Computed values

tetragonal HfCo4As2 [P42/mnm, No. 136], As-site Si, 1 in 8 by r2SCAN => density of states within about 0.4 eV of the Fermi level 0.604 states/eV per atom, spin polarisation near the Fermi level -42.22 %, net spin moment of the cell 23.13 μB, largest spin moment on one atom 1.576 μB
trigonal HfSnS2Te2 [P-3m1, No. 164], S-site Se, 1 in 8 by r²SCAN+D3(BJ) => substitution energy 0.17 eV
orthorhombic V3C2 [Cmcm, No. 63], (010) slab, 9.3 Å film by HSE06 => density of states within about 0.2 eV of the Fermi level 0.436 states/eV per atom
Ga6P2AsSb3 [P1], neutral As-on-Ga antisite (site 5 of 6), 24-atom cell by r2SCAN => mean outward shift of the defect site's first shell of neighbours 0.108 Å, largest shift of a host atom 0.192 Å